Computed values

| formula | system | method | remark | result |
|---|---|---|---|---|
| gas-phase reaction SiCl3(CH2CH2CH3) + SiH(NH2)3 → SiHCl2(CH2CH2CH3) + SiCl(NH2)3 | second reactant: a molecular model of a hydride on nitride; surface modeled: silicon nitride | r²SCAN-D4//ωB97X-D3(BJ) | not checked against measurements | activation enthalpy at 298 K relative to the separated reactants on the singlet surface 114.5 kJ/mol |
| gas-phase reaction Mo(NEt2)4 → MoH(NEt2)3 + EtN=CHMe | - | ωB97M-V//PBE0-D3(BJ) | not checked against measurements; the saddle lies below the separated products; the products need a change of spin | ΔH‡_298K for a single step 121.9 kJ/mol; one-step activation free energy at 298 K and 1 bar 125 kJ/mol; one-step activation free energy at 500 K and 1 bar 125 kJ/mol; one-step activation free energy at 700 K and 1 bar 124 kJ/mol |
| the gas-phase reaction MoCl4(NCMe)2 + H2 → MoHCl3(NCMe)2 + HCl | NCMe: acetonitrile | ωB97M(2)//PBE0-D3(BJ) | not checked against measurements; oxidative addition wasn't searched | ΔH^‡ at 298 K for one step, referenced to isolated reactants 138.5 kJ/mol |
| gas-phase reaction SiH3Cl + HF → SiH2FCl + H2 | - | PBE0-D3(BJ) | not checked against measurements; the barrier from the reactants' complex may be much higher | ΔH^‡ at 298 K for one step, referenced to isolated reactants 106.6 kJ/mol; ΔS^‡ of the elementary step at 298 K and 1 bar, vs. separated reactants -130 J/(mol K) |
| gas-phase reaction TeF2 + NH3 → TeF(NH2) + HF | - | ωB97M-V//PBE0-D3(BJ) | not checked against measurements; the barrier from the reactants' complex may be much higher | ΔH^‡ at 298 K for one step, referenced to isolated reactants 63.1 kJ/mol; Gibbs free energy of activation at 298 K and 1 bar (one step, relative to separated reactants) 109 kJ/mol; Gibbs free energy of activation at 500 K and 1 bar (one step, relative to separated reactants) 140 kJ/mol; Gibbs free energy of activation at 700 K and 1 bar (one step, relative to separated reactants) 171 kJ/mol |
| gas-phase conversion of ZrCl4 to Zr(SiH3)Cl3 via silylation by SiH4 with release of HCl | - | CCSD(T)//ωB97X-D3(BJ) | not checked against measurements; its basis overbinds saddles with such heavy atoms, so the barrier is probably too low | activation enthalpy at 298 K relative to the separated reactants on the singlet surface 199.4 kJ/mol |
| the gas-phase abstraction Cu(iPr-amd) + OH → Cu(CH3CH(CH3)NC(CH2)NCH(CH3)CH3) + H2O | iPr-amd: N,N'-diisopropylacetamidinate | ωB97M-V//ωB97X-D3(BJ) | this method missed its lab check on activation energies | 298 K activation enthalpy for the doublet channel measured from the separated-reactant asymptote -57.8 kJ/mol |
| gas-phase ligand exchange between MoCl4 and SiH2Cl2 to form MoHCl3 and SiHCl3 | - | ωB97M-V//ωB97X-D3(BJ) (ωB97X-V for some structures) | not checked against measurements | enthalpy of activation at 298 K (triplet pathway, from separated reactants) 85.0 kJ/mol |